Q: What does DFT (r2SCAN) give for CaAgInF₆ in P4₂nm, no. 102?
A: The powder d_eff is 0.70 pm/V, the largest nonlinear optical coefficient d with fundamental and second harmonic polarised in the same direction is 0.81 pm/V and the Miller's ratio is 0.328 pm/V.

Task: estimate the DFT (r2SCAN) result for As2TeSe2 in R3m.
Answer: powder d_eff 384 pm/V, largest nonlinear optical coefficient d with fundamental and second harmonic polarised in the same direction 538 pm/V and Miller's ratio 0.014 pm/V

Task: estimate the DFT (r2SCAN) result for orthorhombic Bi₄Ti₃O₁₂ in Aea2, no. 41.
Answer: powder d_eff 7.49 pm/V, largest nonlinear optical coefficient d with fundamental and second harmonic polarised in the same direction 16.4 pm/V and Miller's ratio 0.052 pm/V

Q: What does DFT (r2SCAN) give for BaAg2SnS4 in I222?
A: The powder d_eff is 7.38 pm/V, the largest nonlinear optical coefficient d with fundamental and second harmonic polarised in the same direction is 10.1 pm/V and the Miller's ratio is 0.061 pm/V.

Q: What does DFT (r2SCAN) give for Ga5P3Se3 in Pmm2?
A: The powder d_eff is 37.1 pm/V, the largest nonlinear optical coefficient d with fundamental and second harmonic polarised in the same direction is 52.7 pm/V and the Miller's ratio is 0.100 pm/V.

Q: What does DFT (r2SCAN) give for CuInSe₂ in I-42m, no. 121?
A: The powder d_eff is 24.2 pm/V, the largest nonlinear optical coefficient d with fundamental and second harmonic polarised in the same direction is 33.1 pm/V and the Miller's ratio is 0.115 pm/V.

Q: What does DFT (r2SCAN) give for Sr₂CdAs₂ in Cmc2₁, no. 36?
A: The powder d_eff is 10.5 pm/V, the largest nonlinear optical coefficient d with fundamental and second harmonic polarised in the same direction is 23.9 pm/V and the Miller's ratio is 0.022 pm/V.

Task: estimate the DFT (r2SCAN) result for AgAlP2S6 in C2.
Answer: powder d_eff 12.7 pm/V, largest nonlinear optical coefficient d with fundamental and second harmonic polarised in the same direction 19.0 pm/V and Miller's ratio 0.097 pm/V

Q: What does DFT (r2SCAN) give for Ba₃Sc₂Ge₄O₁₄ in C2, no. 5?
A: The powder d_eff is 1.26 pm/V, the largest nonlinear optical coefficient d with fundamental and second harmonic polarised in the same direction is 1.81 pm/V and the Miller's ratio is 0.093 pm/V.

Task: estimate the DFT (r2SCAN) result for Bi₂MgHfO₆ in R3, no. 146.
Answer: powder d_eff 8.71 pm/V, largest nonlinear optical coefficient d with fundamental and second harmonic polarised in the same direction 12.0 pm/V and Miller's ratio 0.121 pm/V

Q: What does DFT (r2SCAN) give for Mg₂TeSe in R3m, no. 160?
A: The powder d_eff is 5.29 pm/V, the largest nonlinear optical coefficient d with fundamental and second harmonic polarised in the same direction is 7.32 pm/V and the Miller's ratio is 0.107 pm/V.

Q: What does DFT (r2SCAN) give for Zn₂SnO₄ in P4₁22, no. 91?
A: The powder d_eff is 0.00 pm/V and the largest nonlinear optical coefficient d with fundamental and second harmonic polarised in the same direction is 0.00 pm/V.

Task: estimate the DFT (r2SCAN) result for MgZn₇Se₈ in F-43m, no. 216.
Answer: powder d_eff 16.7 pm/V, largest nonlinear optical coefficient d with fundamental and second harmonic polarised in the same direction 22.8 pm/V, refractive index 2.471 and Miller's ratio 0.125 pm/V

Q: What does DFT (r2SCAN) give for CuScS₂ in P3m1, no. 156?
A: The powder d_eff is 43.4 pm/V, the largest nonlinear optical coefficient d with fundamental and second harmonic polarised in the same direction is 99.8 pm/V and the Miller's ratio is 0.075 pm/V.

Q: What does DFT (r2SCAN) give for Cu₂O in I4₁/amd, no. 141?
A: The powder d_eff is 0.00 pm/V and the largest nonlinear optical coefficient d with fundamental and second harmonic polarised in the same direction is 0.00 pm/V.

Q: What does DFT (r2SCAN) give for wurtzite-derived Zn₃WN₄?
A: The powder d_eff is 11.5 pm/V, the largest nonlinear optical coefficient d with fundamental and second harmonic polarised in the same direction is 18.0 pm/V and the Miller's ratio is 0.075 pm/V.

Q: What does DFT (r2SCAN) give for 4H-ZnS in P6₃mc, no. 186?
A: The powder d_eff is 5.77 pm/V, the largest nonlinear optical coefficient d with fundamental and second harmonic polarised in the same direction is 11.4 pm/V and the Miller's ratio is 0.067 pm/V.

Q: What does DFT (r2SCAN) give for Cu₂CdSiSe₄ in I-42m, no. 121?
A: The powder d_eff is 33.2 pm/V, the largest nonlinear optical coefficient d with fundamental and second harmonic polarised in the same direction is 45.4 pm/V and the Miller's ratio is 0.079 pm/V.

Q: What does DFT (r2SCAN) give for Al₃AsSe₃ in Cm, no. 8?
A: The powder d_eff is 11.6 pm/V, the largest nonlinear optical coefficient d with fundamental and second harmonic polarised in the same direction is 20.1 pm/V and the Miller's ratio is 0.089 pm/V.

Task: estimate the DFT (r2SCAN) result for GaSi₃C₃N in Pm, no. 6.
Answer: powder d_eff 4.91 pm/V, largest nonlinear optical coefficient d with fundamental and second harmonic polarised in the same direction 5.75 pm/V and Miller's ratio 0.034 pm/V

Task: estimate the DFT (r2SCAN) result for BaAu2GeSe3S in P1.
Answer: powder d_eff 24.3 pm/V, largest nonlinear optical coefficient d with fundamental and second harmonic polarised in the same direction 45.4 pm/V and Miller's ratio 0.108 pm/V

Task: estimate the DFT (r2SCAN) result for Sr₂ScGaS₅ in Cmc2₁, no. 36.
Answer: powder d_eff 5.31 pm/V, largest nonlinear optical coefficient d with fundamental and second harmonic polarised in the same direction 7.93 pm/V and Miller's ratio 0.064 pm/V

Q: What does DFT (r2SCAN) give for AgGaGeS₄ in I-4, no. 82?
A: The powder d_eff is 17.9 pm/V, the largest nonlinear optical coefficient d with fundamental and second harmonic polarised in the same direction is 24.5 pm/V and the Miller's ratio is 0.167 pm/V.

Q: What does DFT (r2SCAN) give for AgGaGeSe₄ in I-4, no. 82?
A: The powder d_eff is 49.4 pm/V, the largest nonlinear optical coefficient d with fundamental and second harmonic polarised in the same direction is 67.6 pm/V and the Miller's ratio is 0.164 pm/V.

Task: estimate the DFT (r2SCAN) result for CaAg2TiS4 in I-42m.
Answer: powder d_eff 35.8 pm/V, largest nonlinear optical coefficient d with fundamental and second harmonic polarised in the same direction 48.9 pm/V and Miller's ratio 0.222 pm/V

Task: estimate the DFT (r2SCAN) result for CaIn₂As₂O₇ in R32, no. 155.
Answer: powder d_eff 1.99 pm/V, largest nonlinear optical coefficient d with fundamental and second harmonic polarised in the same direction 2.89 pm/V and Miller's ratio 0.172 pm/V

Q: What does DFT (r2SCAN) give for SnGeS2 in Pmn21?
A: The powder d_eff is 81.0 pm/V, the largest nonlinear optical coefficient d with fundamental and second harmonic polarised in the same direction is 139 pm/V and the Miller's ratio is 0.062 pm/V.

Q: What does DFT (r2SCAN) give for Ca2MgAsP in Cmc21?
A: The powder d_eff is 4.86 pm/V, the largest nonlinear optical coefficient d with fundamental and second harmonic polarised in the same direction is 8.63 pm/V and the Miller's ratio is 0.018 pm/V.

Q: What does DFT (r2SCAN) give for Ag2AsPSe4 in P1?
A: The powder d_eff is 50.5 pm/V, the largest nonlinear optical coefficient d with fundamental and second harmonic polarised in the same direction is 81.0 pm/V and the Miller's ratio is 0.140 pm/V.

Q: What does DFT (r2SCAN) give for K₃Na₄Si₃(BF₄)F₁₈ in Imm2, no. 44?
A: The powder d_eff is 0.09 pm/V, the largest nonlinear optical coefficient d with fundamental and second harmonic polarised in the same direction is 0.12 pm/V and the Miller's ratio is 0.160 pm/V.

Task: estimate the DFT (r2SCAN) result for SrNb₄O₁₁ in P6₃22, no. 182.
Answer: powder d_eff 0.00 pm/V and largest nonlinear optical coefficient d with fundamental and second harmonic polarised in the same direction 0.00 pm/V

Q: What does DFT (r2SCAN) give for MgZn2MoN4 in I-42m?
A: The powder d_eff is 20.0 pm/V, the largest nonlinear optical coefficient d with fundamental and second harmonic polarised in the same direction is 27.4 pm/V and the Miller's ratio is 0.124 pm/V.